Computed values

[r2SCAN+rVV10] isolated slab with 6 metal-atom layers built from bulk antipolar Pbca HfO2 in the (010) orientation, reference cell for hkl: 10.0 × 5.2 × 5.0 Å, adsorbate loading per face: 2 HF per 50 Å² (remark: not checked against measurements; the bare film is only metastable): energy change from the bare film (per HF taken up, negative if favorable) = -2.989 eV